Calculated properties

When an O atom (bonded to 4 In; 3.59 Å from the defect) at an O vacancy (charge +2; the missing O was bonded to 4 In; nearest metals In at 2.1 Å, In at 2.2 Å, In at 2.5 Å, In at 2.6 Å and Zn at 3.4 Å) in amorphous 10:1:1 indium-gallium-zinc oxide is calculated with r2SCAN meta-GGA (remark: not checked against measurements; a learned potential made the glass; without the cell's charged background, about 0.2 eV higher per unit of positive charge; with the core hole its sign may differ), the initial-state O 1s binding-energy shift (relative to its element's mean in the defect-free film) is 0.25 eV and the initial-state O 1s binding-energy shift (relative to the same atom without the defect) is 0.51 eV.

When an O atom (bonded to 3 In and 1 Ga; 3.99 Å from the defect) at an O vacancy (charge +2; the missing O was bonded to 2 In and 1 Ga; nearest metals Ga at 1.8 Å, In at 2.0 Å, In at 2.5 Å, In at 3.4 Å and Zn at 3.5 Å) in amorphous 3:1:1 indium-gallium-zinc oxide is calculated with r2SCAN meta-GGA (remark: not checked against measurements; a learned potential made the glass; includes a lasting rearrangement of the glass; without the cell's charged background, about 0.2 eV higher per unit of positive charge; with the core hole its sign may differ), the initial-state O 1s binding-energy shift (relative to its element's mean in the defect-free film) is 0.57 eV and the initial-state O 1s binding-energy shift (relative to the same atom without the defect) is 0.06 eV.

We ran r2SCAN meta-GGA on an O atom (bonded to 4 In; 3.34 Å from the defect) at interstitial H (charge +1; as a hydroxyl; nearest metals In at 2.5 Å, Ga at 2.6 Å, In at 2.6 Å, Ga at 2.8 Å and In at 2.8 Å) in amorphous indium gallium oxide with an atomic In:Ga ratio of 2:1 (remark: not checked against measurements; a learned potential made the glass; without the cell's charged background, about 0.2 eV higher per unit of positive charge; with the core hole its sign may differ) and found that its initial-state O 1s binding-energy shift (relative to its element's mean in the defect-free film) is -0.17 eV and its initial-state O 1s binding-energy shift (relative to the same atom without the defect) is 0.10 eV.

When an O atom (bonded to 3 Ga; 3.70 Å from the defect) at an O vacancy with one H 2.9 Å away (charge -1; as H on metal; the missing O was bonded to 4 Ga; the metals nearest to the vacant site are Ga at 1.4 Å, Ga at 1.5 Å, Ga at 2.4 Å, Ga at 3.5 Å and Ga at 3.8 Å) in amorphous indium gallium oxide with an atomic In:Ga ratio of 1:5 is calculated with r2SCAN meta-GGA (remark: not checked against measurements; a learned potential made the glass; metals trap two of the electrons, and in HSE06 such forms are almost never as stable as charge +1; without the cell's charged background, about 0.2 eV higher per unit of positive charge; with the core hole its sign may differ), the initial-state O 1s binding-energy shift (relative to its element's mean in the defect-free film) is -0.38 eV and the initial-state O 1s binding-energy shift (relative to the same atom without the defect) is -0.71 eV.